DFT results

orthorhombic perovskite gadolinium orthogallate, Co_i defect / r2SCAN meta-GGA (remark: with the framework broken) / single-atom cobalt binding energy in the host -5.02 eV
Ta4BTe8 (Pbam), Co_i defect / r2SCAN+rVV10 / single-atom cobalt binding energy in the host -0.48 eV / relaxation volume Ω_rel of an interstitial cobalt atom 3.1 Å^3 / Co-induced change in net cell magnetic moment (one atom added) 1.16 μB
Ca2NiPtP2 (Pmc21), Co_i defect / r2SCAN meta-GGA (remark: with one Ni atom pushed out of its site, with the framework broken) / single-atom cobalt binding energy in the host -1.13 eV
Hg3BeSe4 (I-42m), interstitial Co / r2SCAN+rVV10 (remark: with one Hg atom pushed out of its site, may include the filling of a band, with the framework broken) / single-atom cobalt binding energy in the host -1.81 eV
Mg3ZnTe4 (P-43m), Co_i defect / r2SCAN+rVV10 / single-atom cobalt binding energy in the host -2.73 eV / relaxation volume Ω_rel of an interstitial cobalt atom 7.0 Å^3 / Co-induced change in net cell magnetic moment (one atom added) 1 μB
In7AlP8 (F-43m), Co_i defect / r2SCAN+rVV10 / single-atom cobalt binding energy in the host -2.27 eV / relaxation volume Ω_rel of an interstitial cobalt atom 5.0 Å^3 / Co-induced change in net cell magnetic moment (one atom added) 1 μB
CuAg (P4/nmm), Co_i defect / r2SCAN meta-GGA (remark: with one Cu atom pushed out of its site, sensitive to the k-mesh, with the framework broken) / single-atom cobalt binding energy in the host -2.63 eV
Sc4Bi3Te (Cmmm), Co_i defect / r2SCAN+rVV10 (remark: sensitive to the k-mesh) / single-atom cobalt binding energy in the host -0.61 eV
YHf3N4 (P63/mmc), Co_i defect / r2SCAN meta-GGA / single-atom cobalt binding energy in the host -5.52 eV / relaxation volume Ω_rel of an interstitial cobalt atom 16.1 Å^3 / Co-induced change in net cell magnetic moment (one atom added) 0.00 μB
Cs2Sr3Cl8 (C2/m), interstitial Co / r2SCAN+rVV10 (remark: for that concentration alone, with the framework broken) / single-atom cobalt binding energy in the host -3.72 eV
wolframite-type scandium niobate, Co_i defect / r2SCAN meta-GGA / single-atom cobalt binding energy in the host -2.66 eV / relaxation volume Ω_rel of an interstitial cobalt atom 8.8 Å^3 / Co-induced change in net cell magnetic moment (one atom added) 1 μB
ZnMoN2 (P63mc), interstitial Co / r2SCAN meta-GGA / single-atom cobalt binding energy in the host -3.89 eV / relaxation volume Ω_rel of an interstitial cobalt atom 9.1 Å^3 / Co-induced change in net cell magnetic moment (one atom added) 1.14 μB
Ba4(CN2)N2 (Pnma), interstitial Co / r2SCAN meta-GGA / single-atom cobalt binding energy in the host -1.32 eV / relaxation volume Ω_rel of an interstitial cobalt atom 25.2 Å^3 / Co-induced change in net cell magnetic moment (one atom added) 1 μB
β-Ga2Se3 (Cc), interstitial Co / r2SCAN meta-GGA (remark: may include the filling of a band) / single-atom cobalt binding energy in the host -1.62 eV
Sr4Bi6O19 (I23), Co_i defect / r2SCAN meta-GGA (remark: may include the filling of a band, with the framework broken) / single-atom cobalt binding energy in the host 1.25 eV
Cd2ZnTe2Se (Cmc21), Co_i defect / r2SCAN+rVV10 (remark: may include the filling of a band) / single-atom cobalt binding energy in the host -2.79 eV
Ti3N2 (R-3c), Co_i defect / r2SCAN meta-GGA / single-atom cobalt binding energy in the host -3.38 eV / relaxation volume Ω_rel of an interstitial cobalt atom 11.4 Å^3 / Co-induced change in net cell magnetic moment (one atom added) 0.00 μB
Gd3Ga5O12 (Ia-3d), interstitial Co / r2SCAN meta-GGA (remark: with the framework broken) / single-atom cobalt binding energy in the host -4.33 eV
Hf3ZrN4 (P63/mmc), Co_i defect / r2SCAN meta-GGA / single-atom cobalt binding energy in the host -5.87 eV / relaxation volume Ω_rel of an interstitial cobalt atom 16.9 Å^3 / Co-induced change in net cell magnetic moment (one atom added) 0.00 μB
Hf2GaC (P63/mmc), Co_i defect / r2SCAN meta-GGA (remark: with the framework broken) / single-atom cobalt binding energy in the host -0.31 eV
Hf5Si4 (P41212), Co_i defect / r2SCAN meta-GGA / single-atom cobalt binding energy in the host -1.40 eV / relaxation volume Ω_rel of an interstitial cobalt atom 12.8 Å^3 / Co-induced change in net cell magnetic moment (one atom added) 0.00 μB
Ni3P-type Ta3Ge, Co_i defect / r2SCAN meta-GGA / single-atom cobalt binding energy in the host -2.13 eV / relaxation volume Ω_rel of an interstitial cobalt atom 12.2 Å^3 / Co-induced change in net cell magnetic moment (one atom added) 0.00 μB
Sc2Rh6P (Fm-3m), Co_i defect / r2SCAN meta-GGA / single-atom cobalt binding energy in the host -2.91 eV / relaxation volume Ω_rel of an interstitial cobalt atom 14.6 Å^3 / Co-induced change in net cell magnetic moment (one atom added) 1.86 μB
Nb3Al2C (P4132), interstitial Co / r2SCAN meta-GGA / single-atom cobalt binding energy in the host -2.81 eV / relaxation volume Ω_rel of an interstitial cobalt atom 13.0 Å^3 / Co-induced change in net cell magnetic moment (one atom added) 0.00 μB